1. Nb2Co2SiGe (P-4m2): HSEsol (remark: doubtful: it includes the strain energy of another functional's geometry) mixing energy relative to NbCoGe and NbCoSi in the F-43m structure 0.603 meV per atom